HSE gives CsH₂N [Cm] (+2% (100) biaxial strain) (remark: without LO-TO splitting) a highest Γ-point phonon frequency of 3477 cm-1. r²SCAN gives wurtzite beryllium sulfide (+1.5% (11-20) biaxial strain, out-of-plane dimension fixed) (remark: without LO-TO splitting) a highest Γ-point phonon frequency of 583 cm-1. r²SCAN predicts that ordered Al₀.₄In₀.₆N [Imm2] (remark: without LO-TO splitting) has a highest Γ-point phonon frequency of 720 cm-1. GGA-PBEsol gives yttrium niobate [P2/c] (uniaxial strain ∥ [100]: +1.2%) (remark: without LO-TO splitting) a highest Γ-point phonon frequency of 788 cm-1. Experimentally, unstrained YNbO4 (M fergusonite (monoclinic), C2/c) has a highest zone-centre phonon of 815 cm⁻¹ (powder, Raman-active modes only, Raman spectroscopy).